Simulation summary

Compound; System; Method; Remark; Result
initially bare W(110), after adding 14.2 F per nm²; one impact of a neutral 25 eV Ar atom, incident along the normal, on a line that passes 1.68 Å from F 1.6 Å above the top and 1.37 Å from F 1.3 Å above the top, slab at 0 K, depths below the host's highest atom, negative above it; r²SCAN molecular dynamics; one trajectory, not a mean; "kinetic energy of the slab (at 1.2 fs) 0.00 eV; kinetic energy of the slab (at 7.1 fs) 0.00 eV; kinetic energy of the slab (at 13 fs) 0.03 eV; kinetic energy of the slab (at 19.1 fs) 0.76 eV; kinetic energy of the slab (at 27.1 fs) 6.40 eV; kinetic energy of the slab (at 38.5 fs) 3.81 eV"
restructured form of amorphous SiO2 with F; one impact of a neutral 35 eV Ar atom, incident along the normal, aimed at a point 0.1 Å from the highest atom, which is F, on a line that passes 0.10 Å from F 0.8 Å above the top and 1.02 Å from Si 0.4 Å below the top, slab at 0 K, depths below the host's highest atom, negative above it; r²SCAN molecular dynamics; "the total energy wasn't well conserved; one trajectory, not a mean; a learned potential made the glass"; "kinetic energy of the slab (at 55.7 fs) 22.03 eV; kinetic energy of the slab (at 81.7 fs) 21.50 eV; kinetic energy of the slab (at 230.4 fs) 10.06 eV; kinetic energy of the slab (at 402.4 fs) 7.06 eV; kinetic energy of the slab (at 588.4 fs) 4.77 eV; kinetic energy of the slab (at 831.4 fs) 2.91 eV"
1L-WSe2; one impact of a neutral 5 eV H atom, impinging along the normal 0.1 Å from the topmost W atom, passing 1.84 Å and 1.87 Å from top-layer Se atoms, 0 K substrate, depth positive below the host's top atom, negative above; r²SCAN molecular dynamics; one trajectory, not a mean; kinetic energy of the slab (at 63.8 fs) 0.08 eV
free sheet of graphene; one impact of a neutral 5 eV Cl atom, incident along the normal, aimed at a point 0.1 Å from the highest C atom, on a line that passes 0.10 Å from C at the top and 1.36 Å from C at the top, slab at 0 K, depths below the host's highest atom, negative above it; r²SCAN molecular dynamics; one trajectory, not a mean; "kinetic energy of the slab (at 104.2 fs) 2.38 eV; kinetic energy of the slab (at 145.7 fs) 2.43 eV"
initially bare Si(100), with buckled dimers (p(2×2)), after adding 13.5 F per nm²; one impact of a neutral 5 eV Cl atom, incident along the normal, aimed at a point 0.1 Å from the highest Si atom, on a line that passes 1.30 Å from F 0.8 Å above the top and 1.50 Å from F 0.6 Å above the top, slab at 0 K, depths below the host's highest atom, negative above it; r²SCAN molecular dynamics; one trajectory, not a mean; "kinetic energy of the slab (at 116.3 fs) 2.72 eV; kinetic energy of the slab (at 158.7 fs) 2.76 eV; kinetic energy of the slab (at 201.5 fs) 2.73 eV; kinetic energy of the slab (at 242.1 fs) 2.96 eV"
(100) face of Si0.5Ge0.5 with a dimer reconstruction of 2×1 periodicity and one chemisorbed chlorine per dimer atom; one impact of a neutral 25 eV Xe atom, incident along the surface normal, on a trajectory passing 0.53 Å from the Cl atom 2.0 Å above the top and 1.22 Å from the Ge atom at the top, substrate at 0 K, depth measured down from the topmost host atom, negative above it; r²SCAN molecular dynamics; one trajectory, not a mean; "kinetic energy of the slab (at 97.4 fs) 11.56 eV; kinetic energy of the slab (at 255.9 fs) 6.60 eV; kinetic energy of the slab (at 423.9 fs) 7.70 eV; kinetic energy of the slab (at 546.9 fs) 5.39 eV; kinetic energy of the slab (at 693.9 fs) 4.92 eV"